DFT results

compound	space group	system	method	result
BiGa2Ca	P4/mmm, No. 123	-	r²SCAN	Bi 6p orbital occupancy per atom 3.5; occupied Bi 6p band center relative to the Fermi level -2.78 eV
OsCsC3O3Cl3	P21/c, No. 14	189Os Mössbauer parameters	r²SCAN	Os Mössbauer isomer shift with respect to the ¹⁸⁹Ir source -0.04 mm/s
Ce2CaSe4	I-42d, No. 122	-	r2SCAN+rVV10	V/N 25.6 Å³ per atom
C24H26N4S2	P-1	-	HSE	calculated electronic band gap 2.61 eV